Simulation summary

With DFT (r2SCAN), we obtain for ordered BeSnAs₀.₅P₁.₅ (111̄) (space group No. 5) (P termination above BeSn, from the bulk band edges) an ionization potential (IP) of 5.34 eV.
Calculations on zircon-type HfO₄Si with DFT (r2SCAN) yield a dNN(Si–O) of 1.62 Å and a dNN(Hf–O) of 2.12 Å.
With r2SCAN with HSE06 band edges, we obtain for the Cu vacancy in erbium copper tin sulfide (Er₃CuSnS₇) (space group No. 173) (in the growth environment that most promotes this defect) a formation energy at the VBM for charge state +1 of 0.84 eV and a formation energy at the VBM for charge state -1 of 1.65 eV.
Calculations on the Ba vacancy in BaO₇Si₂Zn₂ (space group No. 63) (in the growth environment that most promotes this defect) with r2SCAN with HSE06 band edges (remark: further charges may be stable) yield a midgap formation energy of 2.15 eV.
Calculations on a chemically disordered alloy of Cu₂CdGeTe₀.₄Se₃.₆ (space group No. 121) with hybrid DFT (HSE06) yield an Ec(k) − E_VBM at zone-boundary k = (0.5, 0.5, 0) of 1.23 eV.
Calculations on a (001)-oriented surface of bismuth indium tantalum oxide (BiInTaO₆) (space group No. 102) (In termination above 2 O) with DFT (r2SCAN) yield a work function of 4.71 eV.
With r2SCAN+rVV10, we obtain for C₈H₆CdClN₃O₃S (space group No. 4) a formation energy of -0.34 eV atom⁻¹.
Calculations on substitutional Al on the Zn site neighboring the Zn vacancy in indium gallium zinc oxide (InGaZnO₄) (space group No. 10) (ordered alloy) with PBE0 yield a pair binding energy for (Al(Zn)-V(Zn))[−] from Al(Zn)[+] + V(Zn)[2−] (positive = bound) of 0.92 eV.
Calculations on WMo3Se8 (space group P-6m2) with r2SCAN+rVV10 yield an E_hull of 0.0 meV atom⁻¹, a cohesion energy of 4.72 eV atom⁻¹, a mass density of 7.39 g/cm³ and a ΔEf with SOC of -0.712 eV atom⁻¹.
Calculations on a (110)-oriented surface of ZrHg₃ intermetallic (space group No. 221) (a half layer of Hg termination above ZrHg) with DFT (r2SCAN) yield a surface energy of 0.99 J/m².
Calculations on C₂₄H₂₄Cl₆Cu₂N₄O₈ (001) (space group No. 2) (a half layer of H termination above H, C (out of CH), OH, C, CuO₂H₂ (out of CuO₂H₃) and O, from the bulk band edges) with hybrid DFT (HSE06) yield an electron affinity χ of 3.20 eV.
With r2SCAN+rVV10 with HSE06 band edges, we obtain for a Se interstitial in Mg₃Se₂Te (space group No. 9) a (2+/+) charge transition level above the VBM of 0.56 eV, a (2+/+) charge transition level below the CBM of 2.68 eV, a (+/0) charge transition level above the VBM of 0.69 eV, a (+/0) charge transition level below the CBM of 2.55 eV, a (0/2−) charge transition level above the VBM of 2.60 eV and a (0/2−) charge transition level below the CBM of 0.65 eV.